Tris(dimethylamino)silane adsorbed on methylated amorphous SiO2 (a model of SiOCH), with 2.8 Si-CH3 and 1.4 OH per nm² (1.45 nm² cell) was studied in rev-vdW-DF2//r²SCAN+rVV10 (remark: not checked against measurements; one patch of a glass that a learned potential made; the slab may have a lower form), where its molecular adsorption energy (negative if bound) equals -0.82 eV.